Simulation summary

When a neutral molybdenum vacancy defect (Vac_Mo) in TaMoS2Se2 [P-6m2] (24 atoms per supercell) is calculated with r2SCAN+rVV10, the mean density of states in a window of roughly ±0.4 eV centred on E_F is 0.638 states/eV per atom.